Simulation summary

| crystal | symmetry | method | cohesive energy [eV/atom] |
|---|---|---|---|
| In2BP3O12 | #176 | DFT (r2SCAN) | 5.39 |
| BaFe2Se3 | #62 | DFT (r2SCAN) | 4.26 |
| La2Zr2O7 | #227 | DFT (r2SCAN) | 7.35 |
| cubic perovskite TlMnCl3 | #221 | DFT (r2SCAN) | 3.31 |